Relaxed structures from a DFT study of the reaction Ta-O-H* + InMe3 → Ta-O-InMe2* + CH4 (next cycle's ligand exchange; following O-H* + TaCl5 → O-TaCl4* + HCl and then O-TaCl4* + H2O → O-TaCl3(OH)* + HCl and then O-TaCl3(OH)* + H2O → O-TaCl2(OH)2* + HCl and then O-TaCl2(OH)2* + H2O → O-TaCl(OH)3* + HCl and then O-TaCl(OH)3* + H2O → O-Ta(OH)4* + HCl; the grafted Ta is bonded to one O and one OH of the surface) on α-cristobalite SiO2(101) with 4.9 single silanols per nm²

They can include metastable forms, forms that only their symmetry keeps from distorting, and reference structures, such as a clean host or a free molecule. Many lattices were held, and may come from another functional. Learned potentials proposed many of the starting structures, and made any amorphous part.

A slab (3 C, 28 H, 1 In, 68 O, 32 Si and 1 Ta atoms), relaxed in r2SCAN+rVV10 with the first 40 atoms held:
133
Lattice="12.8567 0 0 -2.0524 12.6918 0 0 0 27.5" pbc="T T F"
H 7.08 2.814 6
H 3.353 5.987 6
H -0.375 9.16 6
H 8.755 12.333 6
H 1.73 0.184 6.474
H 10.859 3.357 6.474
H 7.132 6.53 6.474
H 3.405 9.703 6.474
O 5.86 1.102 7.332
O 2.133 4.275 7.332
O 11.262 7.448 7.332
O 7.535 10.621 7.332
Si 6.589 2.542 7.355
Si 2.862 5.715 7.355
Si -0.866 8.888 7.355
Si 8.264 12.061 7.355
Si 2.254 0.294 7.843
O 9.266 0.518 7.774
Si 11.383 3.467 7.843
O 5.539 3.691 7.774
Si 7.656 6.64 7.843
O 1.812 6.864 7.774
Si 3.929 9.813 7.843
O 10.942 10.037 7.774
O 0 2.816 7.898
O 9.129 5.989 7.898
O 5.402 9.162 7.898
O 1.675 12.335 7.898
Si 5.232 0.017 8.345
O 2.383 1.84 8.29
Si 1.505 3.19 8.345
O 11.512 5.013 8.29
Si 10.634 6.363 8.345
O 7.785 8.186 8.29
Si 6.907 9.536 8.345
O 4.058 11.358 8.29
O 7.806 2.577 8.414
O 4.078 5.75 8.414
O 0.351 8.923 8.414
O 9.48 12.096 8.414
Si 9.109 1.722 8.852
O 10.408 2.679 8.865
Si 5.378 4.891 8.852
O 6.678 5.851 8.865
Si 1.652 8.063 8.851
O 2.953 9.022 8.866
Si 10.782 11.237 8.857
O -0.775 12.196 8.865
O 5.221 0.681 9.814
O 1.515 3.84 9.82
O 10.653 7.017 9.819
O 6.903 10.181 9.825
O 5.195 4.302 10.346
O 1.473 7.453 10.336
O 8.943 1.154 10.358
O 10.606 10.656 10.357
O 9.139 5.409 11.235
O 1.664 11.775 11.249
Si 4.521 0.488 11.253
O 0.037 2.224 11.269
Si 0.834 3.636 11.264
Si 9.954 6.809 11.252
O 5.412 8.592 11.299
Si 6.228 9.992 11.274
O 3.541 1.722 11.587
O -0.176 4.863 11.57
O 8.957 8.041 11.561
O 5.232 11.227 11.587
Si 9.405 1.417 11.89
Si 5.651 4.551 11.881
Si 1.917 7.726 11.871
Si 11.063 10.895 11.898
O 2.048 9.307 12.141
O 10.857 0.8 12.209
O 9.514 2.989 12.23
O 7.119 3.947 12.169
O 5.777 6.133 12.188
O 3.378 7.113 12.19
O -0.328 10.288 12.195
O -1.684 12.47 12.227
O 5.706 0.502 12.358
Si 12.418 1.163 12.409
O 1.986 3.679 12.396
Si 8.663 4.353 12.378
O 11.102 6.818 12.395
Si 4.929 7.487 12.383
O 7.397 10.013 12.392
Si 1.232 10.681 12.372
Si -0.417 5.97 12.73
Si 8.717 9.139 12.733
Si 4.989 12.376 12.7
O 8.316 0.663 12.828
Si 3.308 2.816 12.773
O 4.589 3.811 12.845
O 0.839 6.987 12.827
O 9.991 10.129 12.845
O 8.912 5.032 13.84
O 1.623 11.276 13.814
O -0.158 1.804 13.876
O 5.184 8.075 13.892
O -0.761 5.244 14.148
O 8.34 8.371 14.124
H 0.764 1.776 14.179
O 2.949 2.123 14.181
H 9.824 4.985 14.166
H 6.115 8.167 14.155
O 4.676 11.677 14.159
H 8.721 7.496 14.266
H -0.293 4.429 14.364
H 3.602 1.535 14.639
H 5.455 11.534 14.738
H 7.497 11.921 14.682
H 3.979 9 14.832
H 7.188 2.019 15.047
O 3.271 9.523 15.255
O 4.726 0.548 15.423
Ta 2.662 11.292 15.455
H 6.913 10.505 15.595
H 5.487 1.085 15.684
C 7.273 11.539 15.683
C 7.406 2.066 16.119
H 8.216 2.794 16.232
H 8.233 11.459 16.205
H 6.545 2.491 16.649
O 1.246 10.996 16.654
H 0.836 10.147 16.842
O 4.125 11.565 16.848
In 8.107 0.177 16.981
H 4.369 10.74 17.284
C 6.378 12.64 19.113
H 9.331 0.482 19.427
H 6.504 11.588 19.38
H 7.584 0.352 19.675

A slab (2 C, 24 H, 1 In, 68 O, 32 Si and 1 Ta atoms), relaxed in r2SCAN+rVV10 with the first 40 atoms held:
128
Lattice="12.8567 0 0 -2.0524 12.6918 0 0 0 27.5" pbc="T T F"
H 7.08 2.814 6
H 3.353 5.987 6
H -0.375 9.16 6
H 8.755 12.333 6
H 1.73 0.184 6.474
H 10.859 3.357 6.474
H 7.132 6.53 6.474
H 3.405 9.703 6.474
O 5.86 1.102 7.332
O 2.133 4.275 7.332
O 11.262 7.448 7.332
O 7.535 10.621 7.332
Si 6.589 2.542 7.355
Si 2.862 5.715 7.355
Si -0.866 8.888 7.355
Si 8.264 12.061 7.355
Si 2.254 0.295 7.843
O 9.267 0.518 7.773
Si 11.383 3.467 7.843
O 5.539 3.691 7.773
Si 7.656 6.64 7.843
O 1.812 6.864 7.773
Si 3.929 9.813 7.843
O 10.941 10.037 7.773
O 0 2.816 7.898
O 9.129 5.989 7.898
O 5.402 9.162 7.898
O 1.675 12.335 7.898
Si 5.232 0.017 8.345
O 2.383 1.84 8.29
Si 1.505 3.19 8.345
O 11.512 5.013 8.29
Si 10.634 6.363 8.345
O 7.785 8.186 8.29
Si 6.907 9.536 8.345
O 4.058 11.358 8.29
O 7.806 2.577 8.414
O 4.078 5.75 8.414
O 0.351 8.923 8.414
O 9.481 12.096 8.414
Si 1.65 8.064 8.85
Si 9.107 1.72 8.855
O 10.407 2.677 8.865
Si 5.377 4.89 8.853
O 6.679 5.85 8.865
O 2.955 9.019 8.867
Si 10.783 11.238 8.856
O -0.774 12.196 8.864
O 5.222 0.681 9.814
O 1.53 3.856 9.808
O 10.654 7.008 9.824
O 6.911 10.172 9.83
O 5.191 4.303 10.347
O 1.449 7.463 10.336
O 8.937 1.149 10.362
O 10.603 10.667 10.358
O 0.08 2.193 11.222
Si 0.853 3.618 11.244
O 9.159 5.385 11.243
Si 4.554 0.465 11.266
Si 9.974 6.786 11.265
O 5.452 8.562 11.309
Si 6.253 9.97 11.285
O 1.727 11.735 11.259
O 3.554 1.679 11.619
O -0.186 4.819 11.553
O 8.979 8.013 11.597
O 5.247 11.194 11.605
Si 9.419 1.392 11.893
Si 5.654 4.531 11.883
Si 1.918 7.703 11.866
Si 11.086 10.894 11.893
O 3.385 7.078 12.127
O 10.887 0.795 12.178
O 9.518 2.963 12.244
O 7.126 3.925 12.153
O 5.786 6.109 12.215
O 2.048 9.271 12.195
O -0.305 10.279 12.155
O -1.657 12.464 12.248
O 5.76 0.499 12.347
Si 12.446 1.162 12.382
O 2.007 3.678 12.368
Si 8.667 4.329 12.377
O 11.128 6.782 12.403
Si 4.926 7.46 12.374
O 7.426 9.998 12.399
Si 1.252 10.669 12.394
Si -0.399 5.916 12.726
Si 8.749 9.132 12.749
Si 5.019 12.344 12.719
Si 3.308 2.798 12.779
O 4.599 3.782 12.85
O 0.868 6.921 12.825
O 10.021 10.125 12.845
O 8.363 0.613 12.855
O -0.139 1.86 13.83
O 8.903 4.999 13.847
O 1.59 11.287 13.832
O 5.091 8.048 13.894
H 0.785 1.832 14.138
O -0.712 5.155 14.136
O 2.898 2.144 14.19
H -0.378 4.251 14.227
H 9.814 4.957 14.172
H 5.996 8.204 14.201
O 8.388 8.41 14.166
O 4.668 11.615 14.151
H 8.786 7.549 14.338
H -0.378 8.781 14.343
H 3.518 1.527 14.675
H 3.717 8.869 14.763
H 5.244 11.671 14.93
O 2.978 9.312 15.218
H -0.972 7.455 15.375
C -0.554 8.462 15.371
O 4.518 0.569 15.481
Ta 2.612 11.281 15.513
H -1.258 9.156 15.837
H 5.074 1.068 16.086
In 1.258 8.548 16.499
O 4.232 11.499 16.626
O 1.407 10.764 16.725
H 4.272 11.111 17.503
H 2.966 6.848 17.736
C 2.407 7.713 18.096
H 3.111 8.468 18.448
H 1.771 7.401 18.925

A slab (2 C, 24 H, 1 In, 68 O, 32 Si and 1 Ta atoms), relaxed in r2SCAN+rVV10 with the first 40 atoms held:
128
Lattice="12.8567 0 0 -2.0524 12.6918 0 0 0 27.5" pbc="T T F"
H 7.08 2.814 6
H 3.353 5.987 6
H -0.375 9.16 6
H 8.755 12.333 6
H 1.73 0.184 6.474
H 10.859 3.357 6.474
H 7.132 6.53 6.474
H 3.405 9.703 6.474
O 5.86 1.102 7.332
O 2.133 4.275 7.332
O 11.262 7.448 7.332
O 7.535 10.621 7.332
Si 6.589 2.542 7.355
Si 2.862 5.715 7.355
Si -0.866 8.888 7.355
Si 8.264 12.061 7.355
Si 2.254 0.295 7.843
O 9.267 0.518 7.773
Si 11.383 3.467 7.843
O 5.539 3.691 7.773
Si 7.656 6.64 7.843
O 1.812 6.864 7.773
Si 3.929 9.813 7.843
O 10.941 10.037 7.773
O 0 2.816 7.898
O 9.129 5.989 7.898
O 5.402 9.162 7.898
O 1.675 12.335 7.898
Si 5.232 0.017 8.345
O 2.383 1.84 8.29
Si 1.505 3.19 8.345
O 11.512 5.013 8.29
Si 10.634 6.363 8.345
O 7.785 8.186 8.29
Si 6.907 9.536 8.345
O 4.058 11.358 8.29
O 7.806 2.577 8.414
O 4.078 5.75 8.414
O 0.351 8.923 8.414
O 9.481 12.096 8.414
Si 9.107 1.721 8.852
O 10.409 2.677 8.865
Si 5.377 4.89 8.854
O 6.678 5.85 8.864
Si 1.651 8.063 8.854
O 2.953 9.022 8.866
Si 10.78 11.24 8.851
O -0.771 12.19 8.868
O 5.201 0.618 9.84
O 1.552 3.875 9.798
O 10.662 7.018 9.818
O 6.917 10.179 9.827
O 5.2 4.293 10.346
O 1.463 7.477 10.348
O 8.932 1.158 10.36
O 10.568 10.684 10.356
O 0.157 2.15 11.16
Si 0.882 3.602 11.231
O 9.164 5.385 11.221
Si 4.6 0.455 11.329
Si 9.988 6.779 11.257
O 5.447 8.572 11.285
Si 6.257 9.975 11.283
O 1.775 11.731 11.477
O 3.6 1.682 11.636
O -0.195 4.763 11.552
O 9.001 8.01 11.599
O 5.271 11.208 11.621
Si 9.448 1.407 11.877
Si 5.671 4.532 11.879
Si 1.926 7.675 11.889
Si 11.067 10.892 11.881
O 10.924 0.807 12.11
O 3.407 7.078 12.135
O -0.338 10.238 12.111
O 9.55 2.977 12.234
O 7.143 3.924 12.151
O 5.812 6.115 12.181
Si 12.477 1.168 12.337
O 2.024 9.236 12.274
O -1.642 12.45 12.286
O 5.842 0.542 12.361
O 2.029 3.671 12.361
Si 8.684 4.334 12.366
O 11.148 6.761 12.385
Si 4.951 7.463 12.361
O 7.432 9.977 12.396
Si 1.197 10.607 12.495
Si -0.398 5.868 12.724
Si 5.082 12.356 12.748
Si 3.333 2.803 12.788
O 0.885 6.849 12.814
Si 8.754 9.119 12.752
O 8.43 0.625 12.866
O 4.616 3.8 12.857
O 10.016 10.132 12.862
O -0.141 1.932 13.758
O 8.927 5.024 13.827
O 5.17 8.052 13.87
O 1.291 11.089 14.032
H 0.77 1.901 14.101
H 9.841 4.979 14.15
O -0.754 5.111 14.122
O 2.924 2.133 14.192
H -0.433 4.203 14.216
H 6.085 8.201 14.152
O 8.427 8.39 14.173
O 4.799 11.595 14.163
H 8.745 7.485 14.289
H -1.155 8.239 14.349
H 3.543 1.459 14.612
H 3.956 8.999 14.759
H 5.161 11.9 15.009
O 4.57 0.445 15.26
H 0.375 8.042 15.252
C -0.642 8.433 15.291
O 3.242 9.419 15.272
H 10.514 12.586 15.36
In -0.552 10.528 15.621
Ta 2.612 11.163 15.622
H 1.331 0.489 15.827
H 5.169 0.955 15.817
C -1.472 12.405 15.987
H -1.187 7.951 16.104
O 1.28 10.824 16.775
O 4.118 11.715 16.762
H -1.772 12.423 17.037
H 4.467 11.113 17.425

A slab (2 C, 24 H, 1 In, 68 O, 32 Si and 1 Ta atoms), relaxed in r2SCAN+rVV10 with the first 40 atoms held:
128
Lattice="12.8567 0 0 -2.0524 12.6918 0 0 0 27.5" pbc="T T F"
H 7.08 2.814 6
H 3.353 5.987 6
H -0.375 9.16 6
H 8.755 12.333 6
H 1.73 0.184 6.474
H 10.859 3.357 6.474
H 7.132 6.53 6.474
H 3.405 9.703 6.474
O 5.86 1.102 7.332
O 2.133 4.275 7.332
O 11.262 7.448 7.332
O 7.535 10.621 7.332
Si 6.589 2.542 7.355
Si 2.862 5.715 7.355
Si -0.866 8.888 7.355
Si 8.264 12.061 7.355
Si 2.254 0.295 7.843
O 9.267 0.518 7.773
Si 11.383 3.467 7.843
O 5.539 3.691 7.773
Si 7.656 6.64 7.843
O 1.812 6.864 7.773
Si 3.929 9.813 7.843
O 10.941 10.037 7.773
O 0 2.816 7.898
O 9.129 5.989 7.898
O 5.402 9.162 7.898
O 1.675 12.335 7.898
Si 5.232 0.017 8.345
O 2.383 1.84 8.29
Si 1.505 3.19 8.345
O 11.512 5.013 8.29
Si 10.634 6.363 8.345
O 7.785 8.186 8.29
Si 6.907 9.536 8.345
O 4.058 11.358 8.29
O 7.806 2.577 8.414
O 4.078 5.75 8.414
O 0.351 8.923 8.414
O 9.481 12.096 8.414
Si 9.107 1.721 8.852
O 10.409 2.676 8.865
Si 5.377 4.89 8.854
O 6.678 5.85 8.864
Si 1.651 8.064 8.855
O 2.953 9.022 8.866
Si 10.78 11.24 8.852
O -0.771 12.19 8.868
O 5.201 0.618 9.84
O 1.55 3.873 9.799
O 10.664 7.019 9.817
O 6.915 10.181 9.826
O 5.199 4.29 10.343
O 1.463 7.478 10.348
O 8.93 1.158 10.358
O 10.573 10.684 10.359
O 0.156 2.151 11.165
Si 0.881 3.603 11.233
O 9.163 5.388 11.217
Si 4.596 0.456 11.328
Si 9.987 6.782 11.255
O 5.443 8.575 11.282
Si 6.253 9.977 11.281
O 1.77 11.732 11.475
O 3.598 1.684 11.635
O -0.196 4.765 11.555
O 9 8.014 11.591
O 5.268 11.212 11.616
Si 9.447 1.41 11.875
Si 5.671 4.532 11.876
Si 1.926 7.677 11.89
Si 11.065 10.89 11.887
O 10.922 0.807 12.108
O 7.144 3.923 12.146
O 3.408 7.079 12.134
O -0.338 10.241 12.126
O 9.551 2.98 12.229
O 5.814 6.115 12.172
Si 12.474 1.167 12.341
O 2.023 9.238 12.274
O -1.647 12.449 12.29
O 5.837 0.542 12.361
O 2.028 3.673 12.362
Si 8.684 4.337 12.362
O 11.146 6.765 12.383
Si 4.952 7.463 12.358
O 7.429 9.981 12.393
Si 1.199 10.61 12.5
Si -0.4 5.872 12.724
Si 8.747 9.118 12.748
Si 5.081 12.361 12.742
Si 3.333 2.805 12.787
O 0.884 6.851 12.814
O 8.426 0.631 12.863
O 4.617 3.801 12.855
O 10.011 10.128 12.862
O -0.149 1.929 13.763
O 8.925 5.026 13.823
O 5.181 8.048 13.867
O 1.309 11.096 14.035
H 0.759 1.893 14.113
O -0.759 5.118 14.123
O 2.93 2.134 14.192
H -0.432 4.214 14.227
H 9.837 4.98 14.15
H 6.098 8.175 14.152
O 8.405 8.378 14.16
O 4.801 11.606 14.164
H 8.738 7.48 14.284
H -1.175 8.278 14.35
H 3.552 1.46 14.608
H 3.978 8.995 14.755
H 5.209 11.896 14.994
H 0.371 8.056 15.218
O 4.585 0.452 15.255
C -0.639 8.462 15.281
O 3.268 9.424 15.266
H 10.574 12.636 15.397
In -0.51 10.555 15.622
Ta 2.649 11.17 15.621
H 5.186 0.972 15.801
H 1.396 0.517 15.869
C -1.412 12.436 16.019
H -1.172 7.983 16.104
O 1.324 10.822 16.778
O 4.149 11.72 16.765
H -1.71 12.44 17.07
H 4.472 11.139 17.459

A slab (2 C, 24 H, 1 In, 68 O, 32 Si and 1 Ta atoms), relaxed in r2SCAN+rVV10 with the first 40 atoms held:
128
Lattice="12.8567 0 0 -2.0524 12.6918 0 0 0 27.5" pbc="T T F"
H 7.08 2.814 6
H 3.353 5.987 6
H -0.375 9.16 6
H 8.755 12.333 6
H 1.73 0.184 6.474
H 10.859 3.357 6.474
H 7.132 6.53 6.474
H 3.405 9.703 6.474
O 5.86 1.102 7.332
O 2.133 4.275 7.332
O 11.262 7.448 7.332
O 7.535 10.621 7.332
Si 6.589 2.542 7.355
Si 2.862 5.715 7.355
Si -0.866 8.888 7.355
Si 8.264 12.061 7.355
Si 2.254 0.294 7.843
O 9.266 0.518 7.774
Si 11.383 3.467 7.843
O 5.539 3.691 7.774
Si 7.656 6.64 7.843
O 1.812 6.864 7.774
Si 3.929 9.813 7.843
O 10.942 10.037 7.774
O 0 2.816 7.898
O 9.129 5.989 7.898
O 5.402 9.162 7.898
O 1.675 12.335 7.898
Si 5.232 0.017 8.345
O 2.383 1.84 8.29
Si 1.505 3.19 8.345
O 11.512 5.013 8.29
Si 10.634 6.363 8.345
O 7.785 8.186 8.29
Si 6.907 9.536 8.345
O 4.058 11.358 8.29
O 7.806 2.577 8.414
O 4.078 5.75 8.414
O 0.351 8.923 8.414
O 9.48 12.096 8.414
Si 9.107 1.719 8.854
O 10.407 2.677 8.866
Si 5.377 4.89 8.854
O 6.678 5.85 8.866
Si 1.65 8.064 8.85
O 2.954 9.019 8.867
Si 10.783 11.239 8.854
O -0.775 12.197 8.865
O 5.224 0.686 9.812
O 1.534 3.858 9.807
O 10.644 7.005 9.828
O 6.911 10.172 9.83
O 5.192 4.302 10.347
O 1.451 7.465 10.337
O 8.939 1.136 10.357
O 10.608 10.668 10.357
O 0.063 2.212 11.222
Si 0.85 3.629 11.242
Si 4.554 0.472 11.263
O 9.148 5.401 11.27
Si 9.969 6.797 11.276
O 5.449 8.566 11.31
Si 6.249 9.973 11.283
O 1.725 11.744 11.253
O -0.18 4.839 11.544
O 3.554 1.687 11.616
O 8.987 8.036 11.61
O 5.242 11.198 11.599
Si 9.42 1.388 11.886
Si 5.654 4.531 11.884
Si 1.919 7.71 11.868
Si -1.763 10.91 11.887
O 3.384 7.083 12.134
O 10.887 0.791 12.18
O 9.52 2.962 12.217
O 7.122 3.92 12.158
O 5.785 6.11 12.209
O 2.052 9.28 12.189
O -0.302 10.288 12.161
O -1.644 12.482 12.229
O 5.757 0.504 12.346
Si 12.444 1.17 12.378
O 2 3.68 12.37
Si 8.664 4.322 12.387
O 11.129 6.793 12.409
Si 4.927 7.461 12.376
O 7.418 10.006 12.4
Si 1.256 10.677 12.39
Si -0.396 5.927 12.725
Si 5.017 12.348 12.713
Si 3.305 2.803 12.778
O 0.867 6.936 12.83
Si 8.753 9.162 12.754
O 10.024 10.156 12.844
O 8.362 0.615 12.851
O 4.594 3.789 12.85
O -0.138 1.859 13.83
O 1.599 11.296 13.827
O 8.9 4.944 13.873
O 5.098 8.046 13.896
H 0.787 1.831 14.134
O -0.705 5.155 14.129
O 4.666 11.62 14.147
O 2.897 2.145 14.187
H -0.368 4.252 14.216
H 9.817 4.934 14.18
H 6.004 8.181 14.209
O 8.392 8.473 14.185
H -0.4 8.81 14.416
H 8.943 7.745 14.488
H 3.521 1.53 14.671
H 3.721 8.87 14.766
H 5.255 11.658 14.916
O 2.977 9.315 15.211
H -0.882 7.385 15.375
C -0.539 8.418 15.424
O 4.528 0.577 15.478
Ta 2.624 11.29 15.506
H -1.281 9.032 15.942
H 5.088 1.08 16.076
In 1.285 8.564 16.53
O 4.244 11.497 16.619
O 1.417 10.779 16.721
H 4.267 11.128 17.505
H 2.887 6.827 17.879
C 2.456 7.794 18.144
H 3.263 8.5 18.345
H 1.85 7.674 19.043

A slab (2 C, 24 H, 1 In, 68 O, 32 Si and 1 Ta atoms), relaxed in r2SCAN+rVV10 with the first 40 atoms held:
128
Lattice="12.8567 0 0 -2.0524 12.6918 0 0 0 27.5" pbc="T T F"
H 7.08 2.814 6
H 3.353 5.987 6
H -0.375 9.16 6
H 8.755 12.333 6
H 1.73 0.184 6.474
H 10.859 3.357 6.474
H 7.132 6.53 6.474
H 3.405 9.703 6.474
O 5.86 1.102 7.332
O 2.133 4.275 7.332
O 11.262 7.448 7.332
O 7.535 10.621 7.332
Si 6.589 2.542 7.355
Si 2.862 5.715 7.355
Si -0.866 8.888 7.355
Si 8.264 12.061 7.355
Si 2.254 0.295 7.843
O 9.267 0.518 7.773
Si 11.383 3.467 7.843
O 5.539 3.691 7.773
Si 7.656 6.64 7.843
O 1.812 6.864 7.773
Si 3.929 9.813 7.843
O 10.941 10.037 7.773
O 0 2.816 7.898
O 9.129 5.989 7.898
O 5.402 9.162 7.898
O 1.675 12.335 7.898
Si 5.232 0.017 8.345
O 2.383 1.84 8.29
Si 1.505 3.19 8.345
O 11.512 5.013 8.29
Si 10.634 6.363 8.345
O 7.785 8.186 8.29
Si 6.907 9.536 8.345
O 4.058 11.358 8.29
O 7.806 2.577 8.414
O 4.078 5.75 8.414
O 0.351 8.923 8.414
O 9.481 12.096 8.414
Si 1.651 8.064 8.849
Si 9.107 1.72 8.855
O 10.407 2.677 8.865
Si 5.378 4.891 8.853
O 6.679 5.85 8.866
O 2.955 9.019 8.867
Si 10.783 11.238 8.855
O -0.774 12.196 8.865
O 5.221 0.683 9.813
O 1.529 3.855 9.809
O 10.652 7.009 9.825
O 6.912 10.172 9.829
O 5.192 4.302 10.347
O 1.452 7.464 10.336
O 8.937 1.147 10.361
O 10.603 10.667 10.358
O 0.073 2.199 11.228
Si 0.85 3.622 11.246
O 9.157 5.389 11.249
Si 4.552 0.469 11.265
Si 9.971 6.79 11.266
O 5.447 8.567 11.309
Si 6.25 9.974 11.283
O 1.721 11.742 11.257
O 3.554 1.685 11.618
O -0.184 4.827 11.554
O 8.977 8.018 11.598
O 5.246 11.2 11.598
Si 9.417 1.392 11.892
Si 5.655 4.533 11.882
Si 1.918 7.709 11.867
Si 11.085 10.897 11.892
O 3.384 7.084 12.134
O 10.884 0.793 12.18
O 9.518 2.964 12.24
O 7.125 3.927 12.157
O 5.785 6.112 12.208
O 2.048 9.279 12.19
O -0.307 10.281 12.158
O -1.658 12.467 12.243
O 5.756 0.501 12.347
Si 12.442 1.162 12.384
O 2.004 3.68 12.37
Si 8.668 4.329 12.38
O 11.127 6.789 12.402
Si 4.927 7.463 12.375
O 7.421 10.002 12.399
Si 1.249 10.674 12.393
Si -0.4 5.925 12.726
Si 8.746 9.139 12.749
Si 5.017 12.347 12.715
Si 3.308 2.802 12.779
O 4.597 3.789 12.849
O 0.867 6.93 12.826
O 10.018 10.13 12.844
O 8.36 0.616 12.854
O -0.142 1.852 13.835
O 1.591 11.293 13.83
O 8.906 4.991 13.852
O 5.1 8.048 13.895
H 0.781 1.824 14.141
O -0.716 5.166 14.137
O 4.667 11.614 14.145
O 2.903 2.147 14.191
H -0.368 4.27 14.239
H 9.82 4.954 14.171
H 6.008 8.2 14.198
O 8.38 8.423 14.168
H 8.809 7.583 14.365
H -0.366 8.753 14.35
H 3.525 1.532 14.674
H 3.724 8.872 14.76
H 5.247 11.658 14.921
O 2.979 9.314 15.207
H -0.984 7.468 15.419
C -0.547 8.467 15.386
O 4.529 0.571 15.484
Ta 2.617 11.283 15.509
H -1.234 9.187 15.836
H 5.086 1.067 16.09
In 1.272 8.55 16.503
O 4.241 11.488 16.619
O 1.415 10.766 16.725
H 4.283 11.078 17.486
H 3.304 7.208 17.658
C 2.452 7.736 18.088
H 1.884 7.047 18.714
H 2.817 8.561 18.703
